First-principles data

* bcc Nb(110)/monazite-type LaVO4(001) interface, fit 3: r2SCAN+rVV10 d_min (film–substrate) 2.10 Å, dipole-induced potential shift at the interface 0.318 eV
* α-Ta(110)/tetragonal PdS(110) interface: r2SCAN+rVV10 d_min (film–substrate) 2.39 Å, dipole-induced potential shift at the interface -0.878 eV